Formula & Case & Method & Remark & d(Ru–H) of the new bond in the product [Å] \\
\hline
Cu2O(100) with 5.6 bridging OH per nm² (a model of copper's native oxide), carrying the product of Ru(EtCp)2 → C14H17Ru* + H* (by C-H scission, and then H2O leaves to the gas, taking the surface's OH with it) & reaction Ru(EtCp)(C7H8)* + H2 → RuH(C7H8)* + EtCpH, 1.43 nm² cell & r2SCAN+rVV10 & the precursor's own reaction is doubtful; the reference surface relaxed to a lower form; the surface rearranged as it relaxed & 1.79 \\